Computed values

| Compound | System | Method | Remark | Stable charge state at the a-InGaZn4O7 VBM [e] |
|---|---|---|---|---|
| missing O atom with N added, near the boundary of amorphous Al2O3 on amorphous InGaZn4O7 | in the amorphous Al2O3, 0.2 Å away from interface 1 | HISS | one site in one model; shallow levels aren't counted; the passivant doesn't stay bonded at the defect; the defect moves or rebonds away from this site; includes a wider rearrangement of the stack; a more oxidized form may be more stable; a charge that is stable in HSE06 wasn't tried in r2SCAN | 5 |